First-principles data

| formula | space group | functional | remark | mixing energy relative to FeSn and RuSn in the P6/mmm structure [meV per atom] |
|---|---|---|---|---|
| Fe2RuSn3 | Imma | HSE06 | doubtful: it includes the strain energy of another functional's geometry | -87.92 |
| FeRu5Sn6 | C2/m | HSE06 | doubtful: it includes the strain energy of another functional's geometry | -87.85 |